Simulation summary

At the r2SCAN+rVV10 level, the reaction O-SiHCl2* + NH2 → O-SiCl2* + NH3 (hydrogen abstraction by a radical; following O-H* + SiHCl3 → O-SiHCl2* + HCl; the grafted Si is bonded to one O of the surface) on α-cristobalite SiO2(101) with 4.9 single silanols per nm² (1.63 nm² cell) shows an E_HOMO (slab, vs. vacuum, before reaction) of -8.08 eV, a slab ε_LUMO referenced to the vacuum level (before reaction) of -1.37 eV and a transition-state shift in the cell's outward dipole with respect to the surface before the reaction step of 0.13 e Å.
At the r2SCAN+rVV10 level, the reaction N-H* + SiH3(NiPr2) → N-SiH2(NiPr2)* + H2 (first ligand exchange) on β-Si3N4(0001) functionalized with 6.0 NH2 and 6.0 NH per square nanometer (1.50 nm² surface cell) shows a highest occupied level of the slab relative to the vacuum level after the reaction and removal of any gaseous product of -4.35 eV, an energy of the slab's lowest unoccupied state relative to the vacuum level after reaction and removal of any gas-phase product of -0.57 eV and a Δμz per cell (z outward, surface after the step minus surface before, any gaseous product removed) of -0.09 e Å.
According to HSE06//r2SCAN+rVV10, α-Al2O3(0001) following HBr adsorption on the bare surface to θ = 0.7 nm⁻² (surface unit cell of 1.37 nm²) has a valence band maximum of the slab relative to vacuum of -7.52 eV and an E_LUMO − E_vac of the slab of -1.84 eV.
At the r2SCAN+rVV10 level, the etch step (*Si)CF3 + HF(g) → *SiF + CHF3(g) (HF breaking the last C-Si back bond; once the site has reacted with 2 F2; C in place of the reacting Si atom) on silicon (100) surface in the 2×1 reconstruction with one fluorine atom at each end of every dimer (1.18 nm² supercell) (remark: its k-points omit Γ, so the gap may be too wide) shows a HOMO level of the slab before the etch step (E_vac = 0) of -6.85 eV and a position of the slab's lowest empty level prior to reaction, with the vacuum level set to zero of -5.26 eV.